First-principles data

With DFT-r2SCAN, we obtain for Ga3MnSc3Ge2 (No. 189) an average net Bader charge per Sc atom of 1.49 e, an average net Bader charge per Mn atom of -0.30 e, an average net Bader charge per Ga atom of -0.39 e and an average net Bader charge per Ge atom of -1.50 e. Calculations on Pr7Li8Ge10 (No. 65) with DFT-r2SCAN yield an average net Bader charge per Li atom of 0.84 e, an average net Bader charge per Pr atom of 1.41 e and an average net Bader charge per Ge atom of -1.66 e. Calculations on In2Au3Ba2 (No. 12) with DFT-r2SCAN yield an average net Bader charge per Ba atom of 1.32 e, an average net Bader charge per Au atom of -1.12 e and an average net Bader charge per In atom of 0.37 e. Calculations on Ti2Mo3Si3 (Ibam) with DFT-r2SCAN yield an average net Bader charge per Ti atom of 1.28 e, an average net Bader charge per Mo atom of 0.14 e and an average net Bader charge per Si atom of -1.00 e. With r2SCAN+rVV10, we obtain for Fe2TeSe (P4mm) an average net Bader charge per Fe atom of 0.63 e, an average net Bader charge per Te atom of -0.50 e and an average net Bader charge per Se atom of -0.75 e. With DFT-r2SCAN, we obtain for Sn5Mg4Ca (No. 123) an average net Bader charge per Ca atom of 1.33 e, an average net Bader charge per Mg atom of 1.48 e and an average net Bader charge per Sn atom of -1.45 e. With DFT-r2SCAN, we obtain for Co2Nb4N (No. 227) an average net Bader charge per Nb atom of 0.91 e, an average net Bader charge per Co atom of -0.92 e and an average net Bader charge per N atom of -1.78 e. Calculations on hilgardite-1A (Ca2B5O9Cl·H2O) (P1) with DFT-r2SCAN yield an average net Bader charge per Ca atom of 1.67 e, an average net Bader charge per H atom of 0.62 e, an average net Bader charge per B atom of 2.43 e, an average net Bader charge per O atom of -1.60 e and an average net Bader charge per Cl atom of -0.79 e. With DFT-r2SCAN, we obtain for Bi3Au8Ca (No. 160) an average net Bader charge per Ca atom of 1.49 e, an average net Bader charge per Au atom of -0.34 e and an average net Bader charge per Bi atom of 0.42 e. With DFT-r2SCAN, we obtain for IrBiCa2O6 (No. 148) an average net Bader charge per Ca atom of 1.60 e, an average net Bader charge per Bi atom of 1.96 e, an average net Bader charge per Ir atom of 2.00 e and an average net Bader charge per O atom of -1.19 e. With DFT-r2SCAN, we obtain for Zn4Pt (No. 87) an average net Bader charge per Pt atom of -1.12 e and an average net Bader charge per Zn atom of 0.28 e. Calculations on Pt4Mg5Y9 (No. 123) with DFT-r2SCAN yield an average net Bader charge per Y atom of 1.39 e, an average net Bader charge per Mg atom of -0.30 e and an average net Bader charge per Pt atom of -2.75 e. With DFT-r2SCAN, we obtain for trigonal Cr5S6 an average net Bader charge per Cr atom of 1.29 e and an average net Bader charge per S atom of -1.08 e. With DFT-r2SCAN, we obtain for Ru2Sm3Ge4 (No. 12) an average net Bader charge per Sm atom of 1.50 e, an average net Bader charge per Ru atom of -0.80 e and an average net Bader charge per Ge atom of -0.73 e. With DFT-r2SCAN, we obtain for Zn9AgMn2 (No. 123) an average net Bader charge per Mn atom of 0.45 e, an average net Bader charge per Ag atom of -0.37 e and an average net Bader charge per Zn atom of -0.06 e. With r2SCAN+rVV10, we obtain for AuH3SI3 (No. 7) an average net Bader charge per Au atom of 0.07 e, an average net Bader charge per H atom of 0.15 e, an average net Bader charge per S atom of 0.19 e and an average net Bader charge per I atom of -0.24 e. With r2SCAN+rVV10, we obtain for ZrU3Rb3S8 (No. 166) an average net Bader charge per Rb atom of 0.81 e, an average net Bader charge per U atom of 1.95 e, an average net Bader charge per Zr atom of 2.09 e and an average net Bader charge per S atom of -1.29 e. Calculations on Ra3MgNb2O9 (P-3m1) with DFT-r2SCAN yield an average net Bader charge per Ra atom of 1.62 e, an average net Bader charge per Mg atom of 1.77 e, an average net Bader charge per Nb atom of 2.79 e and an average net Bader charge per O atom of -1.36 e. With DFT-r2SCAN, we obtain for Ni8Si (No. 139) an average net Bader charge per Ni atom of -0.06 e and an average net Bader charge per Si atom of 0.47 e. With r2SCAN+rVV10, we obtain for Al2Th2Se (No. 166) an average net Bader charge per Th atom of 1.53 e and an average net Bader charge per Se atom of -1.45 e. Calculations on Y3RhGe3 (C2/m) with DFT-r2SCAN yield an average net Bader charge per Y atom of 1.60 e, an average net Bader charge per Rh atom of -1.05 e and an average net Bader charge per Ge atom of -1.25 e. With r2SCAN+rVV10, we obtain for Sr3PoSe2 (No. 164) an average net Bader charge per Sr atom of 1.49 e, an average net Bader charge per Po atom of -1.42 e and an average net Bader charge per Se atom of -1.52 e. With DFT-r2SCAN, we obtain for RhNi2Ba (No. 59) an average net Bader charge per Ba atom of 1.22 e, an average net Bader charge per Ni atom of -0.26 e and an average net Bader charge per Rh atom of -0.70 e. With DFT-r2SCAN, we obtain for Na2TcF6 (P-3m1) an average net Bader charge per Na atom of 0.93 e, an average net Bader charge per Tc atom of 2.40 e and an average net Bader charge per F atom of -0.71 e.